Simulation summary

| Formula | Symmetry | System | Method | Mean distance to the nearest neighbour [Å] | Distance between the film's outermost nuclei [Å] | Shortest distance between two atoms [Å] |
|---|---|---|---|---|---|---|
| InAl2Sb3 | P3m1 | (11-20) surface, 8.9 Å film | r2SCAN | 2.689 | 7.656 | 2.651 |